LDA on r²SCAN+rVV10 geometries run on 180° domain wall on the (10-10) plane in wurtzite Al0.667Mg0.167Ti0.167N, zigzag-type IDB*, one random solid-solution snapshot, N = 216 sites (remark: not checked against measurements) finished: domain wall formation energy per unit area = 192 mJ/m², mean domain-wall motion barrier (rigid planar wall, one step) = 356 mJ/m²
DFT-r2SCAN run on the 180° domain wall on (010) in polar orthorhombic (Pca21) Hf0.5Zr0.5O2, with the tetragonal pattern reversed and the polar layers shifted by half a cell, cations ordered in planes that alternate along c, at -2% biaxial strain across the polar axis (remark: not checked against measurements; a lower form on the path isn't counted) finished: domain wall formation energy per unit area = 340.6 mJ/m², energy barrier for collective wall migration by one step (O remains in its cation tetrahedron) = 307.1 mJ/m²
DFT-r2SCAN run on 180° domain wall on the (11-20) plane in wurtzite AlN, armchair domain wall between opposite polarities, -1% biaxial strain transverse to the polar axis (remark: not checked against measurements) finished: domain wall formation energy per unit area = 299 mJ/m², Peierls barrier of the domain wall per unit area = 337.9 mJ/m², domain-to-domain polarization change, ΔP = 278.8 μC/cm2
DFT-r2SCAN run on 180° domain wall on the (100) plane in tetragonal BaTiO3, -3% epitaxial strain, polar axis along the film normal (remark: not checked against measurements) finished: domain wall formation energy per unit area = 43.7 mJ/m², Peierls barrier of the domain wall per unit area = 260.0 mJ/m², domain-to-domain polarization change, ΔP = 120.5 μC/cm2
LDA on r²SCAN+rVV10 geometries run on 180° domain wall on the (10-10) plane in wurtzite Zn0.833Ca0.167O, zigzag-type IDB*, one random solid-solution snapshot, N = 216 sites (remark: not checked against measurements) finished: domain wall formation energy per unit area = 149 mJ/m²
LDA on r²SCAN+rVV10 geometries run on 180° domain wall on the (110) plane of Pca2_1 HfO2, with the tetragonal pattern kept and the polar layers in register (remark: not checked against measurements) finished: domain wall formation energy per unit area = 389.3 mJ/m², energy barrier for collective wall migration by one step (O remains in its cation tetrahedron) = 93.0 mJ/m²
r²SCAN+rVV10 run on 180° domain wall on the (21-30) plane in wurtzite GaN, IDB* with kinks 2.5 u.c. apart, migration step = shift of the existing kinks, -2% biaxial strain ⊥ c (remark: not checked against measurements) finished: domain wall formation energy per unit area = 438.9 mJ/m², Peierls barrier of the domain wall per unit area = 247.4 mJ/m², activationless field for motion of the whole domain wall at 0 K = 29 MV/cm, domain-to-domain polarization change, ΔP = 285.3 μC/cm2
r²SCAN+rVV10 run on the 180° domain wall on (21-30) in wurtzite AlP, an IDB* with a kink every 2½ cells, whose step moves those kinks, at +3% biaxial strain across the polar axis (remark: not checked against measurements) finished: domain wall formation energy per unit area = 195 mJ/m², Peierls barrier of the domain wall per unit area = 142.3 mJ/m², activationless field for motion of the whole domain wall at 0 K = 26 MV/cm, domain-to-domain polarization change, ΔP = 173.4 μC/cm2
HSE06 on r²SCAN+rVV10 geometries run on 180° domain wall on the (31-40) plane in wurtzite AgI, IDB*-type boundary kinked every 3½ cells, advancing by displacement of its kinks (remark: not checked against measurements; a lower form on the path isn't counted) finished: domain wall formation energy per unit area = 78.3 mJ/m², Peierls barrier of the domain wall per unit area = 10.3 mJ/m²
r²SCAN+rVV10 run on 180° domain wall on the (100) plane in tetragonal PbTi0.500Hf0.500O3, random solid solution, one 180-site model (remark: not checked against measurements) finished: domain wall formation energy per unit area = 95 mJ/m², mean domain-wall motion barrier (rigid planar wall, one step) = 15 mJ/m²
LDA on r²SCAN+rVV10 geometries run on 180° domain wall on the (010) plane of Pca2_1 ZrO2, with the tetragonal pattern reversed and the polar layers shifted by half a cell, at -1% biaxial strain across the polar axis (remark: not checked against measurements; the cell's two walls differ) finished: domain wall formation energy per unit area = 266 mJ/m², energy barrier for collective wall migration by one step (O remains in its cation tetrahedron) = 282.3 mJ/m²
HSE06 on r²SCAN+rVV10 geometries run on the 180° domain wall on (010) in polar orthorhombic (Pca21) Zr0.929Ce0.071O2, with the tetragonal pattern reversed and the polar layers in register, which is locally Pbca, one random arrangement of 168 sites (remark: not checked against measurements) finished: domain wall formation energy per unit area = 1 mJ/m², mean barrier for the wall to move one step, held flat (with oxygen crossing the cation plane) = 247 mJ/m²
HSE06 on r²SCAN+rVV10 geometries run on the 180° domain wall on (11-20) in wurtzite Al0.917La0.083N, the armchair inversion boundary, one random arrangement of 240 sites (remark: not checked against measurements) finished: domain wall formation energy per unit area = 220 mJ/m², mean domain-wall motion barrier (rigid planar wall, one step) = 272 mJ/m²
r²SCAN+rVV10 run on the 180° domain wall on (10-10) in wurtzite Zn0.667Mg0.333O, the zigzag inversion boundary IDB*, one random arrangement of 216 sites (remark: not checked against measurements) finished: domain wall formation energy per unit area = 168 mJ/m², mean domain-wall motion barrier (rigid planar wall, one step) = 219 mJ/m²
DFT-r2SCAN run on 180° domain wall on the (21-30) plane in wurtzite ZnO, IDB* with kinks 2.5 u.c. apart, migration step = shift of the existing kinks, -3% biaxial strain ⊥ c (remark: not checked against measurements) finished: domain wall formation energy per unit area = 229.3 mJ/m², Peierls barrier of the domain wall per unit area = 129.5 mJ/m², domain-to-domain polarization change, ΔP = 196.0 μC/cm2
LDA on r²SCAN+rVV10 geometries run on 180° domain wall on the (010) plane of Pca2_1 Hf0.929Ce0.071O2, tetragonal mode changing sign across the wall, no offset between polar layers, locally Pbca, one random occupation of a 168-site cell (remark: not checked against measurements) finished: domain wall formation energy per unit area = -43 mJ/m², mean barrier for the wall to move one step, held flat (with oxygen crossing the cation plane) = 280 mJ/m²